Fe3Si (space group Fm-3m), (110) surface, 7.8 Å film by PBEsol => surface energy 2.60 J/m²
ZrSiC₂ (space group P3m1, #156), (11-20)-oriented surface, 6.6 Å thick film by PBEsol => surface energy 1.36 J/m²
TiSi (space group Cmmm, #65), (100)-oriented surface, 3.7 Å thick film by vdW-DF-cx (remark: doubtful: it includes the strain energy of another functional's geometry) => surface energy 2.02 J/m²
NbHfN₂ (space group Pmmn, #59), (001)-oriented surface, 15.8 Å thick film by PBEsol => surface energy 2.47 J/m²
PtNiSi (space group I-4m2), (100) surface, 7.8 Å film by SevenNet-0 (machine-learned potential) => surface energy 1.39 J/m²
AuO₂ (space group I4₁/amd, #141), (001)-oriented surface, 11.8 Å thick film by PBE+D3(BJ) (remark: doubtful: it includes the strain energy of another functional's geometry) => surface energy 1.43 J/m²
fluorite CaF₂, (111)-oriented surface, 6.2 Å thick film by PBE (remark: doubtful: it includes the strain energy of another functional's geometry) => surface energy 0.32 J/m²; vs measured: surface energy 0.45 J/m² ((111) face, 298 K)
CoFeBaAs₂ (space group I-4m2, #119), (100)-oriented surface, 5.9 Å thick film by MACE-MPA-0 (machine-learned potential) => surface energy 1.00 J/m²
Al₂InAsSb₂ (space group Cm, #8), (010)-oriented surface, 6.6 Å thick film by PBE => surface energy 0.51 J/m²
rhombohedral AlBiO₃ (space group R3c, #161), (11-20)-oriented surface, 8.0 Å thick film by optB88-vdW (remark: doubtful: it includes the strain energy of another functional's geometry) => surface energy 1.53 J/m²
ZrHfSrBaO₆ (space group I-4, #82), (100)-oriented surface, 11.7 Å thick film by PBEsol (remark: doubtful: it includes the strain energy of another functional's geometry) => surface energy 1.25 J/m²
NiPt₃Co₂ (space group C2/m, #12), (100)-oriented surface, 19.6 Å thick film by SevenNet-0 (machine-learned potential) => surface energy 1.50 J/m²